At the PBEsol+DMFT level, FeNi₃ [No. 129] shows a largest screened d-shell local moment in the paramagnetic phase of 2.034 μB and a maximum instantaneous local moment of a d shell of 2.518 μB.
According to PBEsol+DMFT, an Ag₂Au₈Cr(001) slab [No. 2] (7.6 Å thick) (remark: not the ground state) has a largest screened d-shell local moment in the paramagnetic phase of 4.523 μB and a maximum instantaneous local moment of a d shell of 4.578 μB.